Calculated properties

## MgMoBr6 (R-3, No. 148)
DFT-PBEsol results
volumetric mass density: 4.748 g/cc
mean NN distance: 2.541 Å
cell parameter a: 6.454 Å
lattice parameter c: 17.44 Å
avg. NN distance at the Br site (2 neighbors): 2.597 Å